According to HSE06, HfZrTiN3 (P-3m1) has a heat of formation of -1.78 eV per atom.

At the HISS level, SrLaSi4 (I-4m2) shows an average DOS within approximately ±0.2 eV of the Fermi level of 0.243 states/eV per atom.